DFT results

We ran r2SCAN on CuAu-I-type MnIr and found that its density is 15.14 g/cc, its ΔE vs. competing phases is -132 meV per atom, its cohesive energy is 5.65 eV per atom and its total DOS at the Fermi energy is 0.47 per eV per atom.